Computed values

aluminum-doped 4H-SiC (P6_3mc) containing 1.0×10²¹ cm⁻³ of substitutional Al_C (2.08% of that sublattice), neutral dopant in a periodic supercell, hexagonal site with 4 Si neighbors, undoped r2SCAN lattice parameters, 3m site symmetry, without SOC by HSE06 on r²SCAN geometries (remark: not checked against measurements) => calculated host Eg without dopants 3.136 eV
an interstitial O2 molecule in amorphous In-Ga-Zn oxide (In:Ga:Zn = 2:1:1) by HSE06 (remark: a learned potential made the glass; not checked against measurements, and a related check on crystals missed) => standard deviation over sites beside voids of the effective correlation energy U 0.43 eV